Calculations on W on Hf's site near the interface of monoclinic HfO2(001) on amorphous SiO2 (1.1 Å into the monoclinic HfO2 from interface 2, at a site bonded to 7 O) with r²SCAN (remark: one site in one model; includes a wider rearrangement of the stack; the same calculation in HSE06 missed its lab check) yield a transition level above valence band of monoclinic HfO2 (-1/-2) of 4.37 eV.